Formula  System  Theory  Remark  Coverage-induced change in adsorption energy from the clean surface (positive if weaker) [eV]
Mo(N(CH3)2)4 adsorbed on Mo(110) precovered with 11.4 O per nm²  1.75 nm² cell  rev-vdW-DF2  this method missed its lab check on clean surfaces; includes a transfer of charge that depends on the cell, and is probably overstated; an adsorbed state may be short-lived; it may split as it lands; the layer has a lower arrangement that the search missed; it binds differently on the clean surface  1.81